Calculated properties

Calculations on a substrate-free cubic CeO₂ film (Fm-3m fluorite phase, (110) orientation, 8 cation layers) (NH substituted for O on both faces, 2 per face per 42 Å² cell) with r²SCAN+rVV10 (remark: not checked against measurements) yield a mean surface M–(μ_3-NH) distance of 2.43 Å, an average q_Bader of surface NH bound to 3 cations of -1.02 e, a mean cation–O bond length for 3-coordinate O at the surface of 2.29 Å and an average Bader charge of 3-fold coordinated surface O of -1.18 e.

With r²SCAN+rVV10, we obtain for the 6-cation-layer free-standing (0001) slab of hexagonal wurtzite AlN (P63mc) (2×2 supercell, 4 F⁻ adsorbed on the positive surface and as many H⁺ on the negative surface per 33 Å² cell) (remark: not checked against measurements) an average bond length of NH coordinated to 3 cations on the negatively polarized surface of 1.90 Å and an average Bader charge of NH coordinated to 3 cations on the negatively polarized surface of -1.72 e.

Calculations on a substrate-free Hf₀.₅Zr₀.₅O₂ film 8 cation layers thick, cut parallel to the (011) plane of the monoclinic P21/c crystal (layer-by-layer Hf/Zr alternation, 1 O-to-NH substitution(s) per surface in a 38 Å² cell) with r²SCAN+rVV10 (remark: not checked against measurements; sensitive to the arrangement of H) yield a mean bond length of NH with 3 nearest-neighbour cations at the face of higher vacuum energy of 2.31 Å, a ⟨q_Bader⟩ for NH coordinated by 3 cations on the higher-E_vac surface of -1.23 e, an avg. O bond length (O CN = 2, higher-E_vac side) of 1.97 Å, a mean Bader charge qB of oxygen with 2 cation neighbours at the face where the vacuum level is higher of -1.22 e, an avg. O bond length (O CN = 3, higher-E_vac side) of 2.11 Å and a mean Bader charge qB of oxygen with 3 cation neighbours at the face where the vacuum level is higher of -1.32 e.

With r²SCAN+rVV10, we obtain for a freestanding (011)-oriented ZrO₂ thin film 8 cation layers thick, cut from the ferroelectric orthorhombic Pca2_1 phase (polar along c, each face with 1 NH in place of 1 O per 38 Å² surface cell, polarity labels refer to the as-cut slab) (remark: not checked against measurements; the film left that phase as it relaxed, and what it became depends on the search) an avg. NH–cation bond length (CN 3, positive polar face) of 2.27 Å, a ⟨q_Bader⟩ for NH coordinated by 3 cations on the positive polar face of -1.20 e, a mean d(M–O_3c) at the P⁺ surface of 2.15 Å and a mean Bader charge of 3-coordinate oxygen at the positively polarised face of -1.32 e.

Calculations on an isolated slab of 6 cation layers cut parallel to the (2̄01) plane of β-Ga₂O₃ (space group C2/m) (indexed on a 12.2 × 3.0 × 5.8 Å cell, 2×1 cell, with 2 × (O replaced by NH) on each face per 45 Å² cell) with r²SCAN+rVV10 (remark: not checked against measurements) yield a mean surface M–(μ_3-NH) distance of 1.93 Å, an average q_Bader of surface NH bound to 3 cations of -1.05 e, a mean cation–O bond length for 3-coordinate O at the surface of 1.89 Å, an average Bader charge of 3-fold coordinated surface O of -1.28 e, a mean cation–O bond length for 4-coordinate O at the surface of 2.04 Å and an average Bader charge of 4-fold coordinated surface O of -1.31 e.